First-principles data

Calculations on the complex formed by a vanadium-on-silicon substitution and the fluorine interstitial in 4H-carborundum (P63mc, no. 186) (4H polytype, charge -1, spin 1/2, on the hexagonal site of Si, about Cs symmetry, nucleus: Si with 4 C at 1.84 to 1.89 Å, 3.11 Å from the atom with the most spin, mean of 2 alike) with r2SCAN on HSE06 geometries yield a spin density integrated over the atom's Voronoi cell of 0.005 electrons.